DFT results

According to HSE06, Ta on W's site in free-standing monolayer 2H-WSe2 (remark: depends on the cell's size; such values missed their lab check) has a (+/0) defect level above the top of the valence band of -0.22 eV, a (+/0) defect level below the bottom of the conduction band of 2.29 eV, a position of the +1/0 defect transition level relative to E_vac of -5.69 eV, a (0/-) defect level above the top of the valence band of 0.52 eV, a (0/-) defect level below the bottom of the conduction band of 1.55 eV and a position of the 0/-1 defect transition level relative to E_vac of -4.95 eV.
At the harmonic transition-state theory on optB88-vdW//rev-vdW-DF2 level, CH2OH* dissociation into CH2* and OH* on the Al/Ni-terminated NiAl(110) surface (remark: the same calculation in rev-vdW-DF2 missed its lab check on barriers) shows a log₁₀ of the forward rate constant kf (s⁻¹) at 200 °C of 9.1, a log₁₀ of the forward rate constant kf (s⁻¹) at 300 °C of 9.9, a log₁₀ of the forward rate constant kf (s⁻¹) at 400 °C of 10.4 and a log10 of the reverse rate constant in s⁻¹ at 300 °C, per site at unit coverages of 3.3.
According to harmonic transition-state theory on optB88-vdW//rev-vdW-DF2, the reaction Ir(MeCp)(chd)* → Ir(cyclo[C(CH2)CHCHCHCH])(chd)* + H* on Ir(211) (chd: 1,3-cyclohexadiene) (remark: the same calculation in rev-vdW-DF2 missed its lab check on barriers) has a log₁₀ of the forward rate constant kf (s⁻¹) at 200 °C of -1.9, a log₁₀ of the forward rate constant kf (s⁻¹) at 300 °C of 0.8, a log₁₀ of the forward rate constant kf (s⁻¹) at 400 °C of 2.6 and a log10 of the reactive sticking coefficient at 300 °C of 0.0.
According to optB88-vdW//rev-vdW-DF2, the surface dissociation step HfCl3* + * → HfCl2* + Cl* on Hf/N-terminated HfN(100) (remark: this method puts whole depositions too far uphill; the program warned about an electronic state) has a reaction energy with each species adsorbed separately of -0.18 eV.
According to RPBE//rev-vdW-DF2, SiClF3* → SiF3* + Cl* on the Si-terminated NbSi2(10-12) surface (remark: the reactant is unbound in this method, so this means little) has a forward activation barrier from the adsorbed reactant of 0.71 eV.
At the r²SCAN+rVV10 level, Sn(acac)2 adsorbed on hydroxylated α-Al2O3(0001), with 15.3 bridging OH per nm² (coverage 0.73 × 10¹⁴ cm⁻², molecular state) shows a total Bader charge summed over the adsorbate atoms, net of nuclear charge of 0.00 e and a VL shift upon adsorption of -0.21 eV.
At the rev-vdW-DF2//r²SCAN+rVV10 level, the reaction OH(surface) + HCl(g) → Cl(surface) + H2O(g) on α-cristobalite SiO2(101) bearing 4.9 single silanols per nm², after substitution of 4.9 OH per nm² by Cl (1.63 nm² supercell) (remark: not checked against measurements) shows a ΔEr averaged over coverage from 0 to this value of 0.17 eV and an average ΔE of reaction over the coverage range from 3.7 per nm² to the present coverage of 0.18 eV.
According to ωB97M-V//ωB97X-D3(BJ), gaseous Sn(NMe2)2 (name: bis(dimethylamido)tin) has an energy change of the cation on relaxation from the neutral geometry of -0.39 eV and an energy change on structural relaxation of the anion after vertical electron attachment of -0.28 eV.
At the LAK on r²SCAN geometries level, a Zn atom (bonded to 4 O at 1.93 to 2.11 Å) in amorphous gallium-zinc oxide (1:2 Ga:Zn) (sample 2, generated by quenching, no defect introduced) (remark: such values missed their lab check; a learned potential made the glass) shows a ⁶⁷Zn quadrupolar coupling constant C_Q of 22.2 MHz.
At the r2SCAN level, RuTi (Pm-3m) shows a cell length a of 3.072 Å. When RuTi (Pm-3m) is measured, a = 3.06 Å (CsCl type).
According to transition-state theory on r²SCAN-D4//PBE0-D3(BJ), the gas-phase reaction TaO(OiPr)3 → TaO(OH)(OiPr)2 + propene (remark: not checked against measurements) has a log10 of the high-pressure-limit unimolecular rate constant k∞ in s⁻¹ at 200 °C of -9.6, a log10 of the high-pressure-limit unimolecular rate constant k∞ in s⁻¹ at 300 °C of -5.3 and a log10 of the high-pressure-limit unimolecular rate constant k∞ in s⁻¹ at 400 °C of -2.3.
At the PBEsol on r²SCAN+rVV10 geometries level, the Mo/o-Hf0.5Zr0.5O2/Mo stack in short circuit ((001)-oriented Pca2_1 film, (110)-oriented metal) (8 cation planes thick, ordered alloy, bcc Mo strained to fit the film, abrupt single-domain model, polarization counted from cubic fluorite, with Nb in place of all the outermost cations and 1/2 O added for each outermost cation at its top interface, polarized toward the top interface) (remark: the same calculation in HSE06 missed its lab check) shows an electron barrier Φe at the interface with negative bound polarization charge of 1.41 eV, a Schottky barrier for electrons ΦBn (P toward the contact) of 1.39 eV, a Schottky barrier for holes ΦBp (P away from the contact) of 2.62 eV and a hole Schottky barrier height with polarization pointing toward the interface of 2.64 eV.